Compound, Symmetry, Method, Energy of formation [eV/atom]
Zr4PtSi4, #12, DFT (PBEsol), -1.09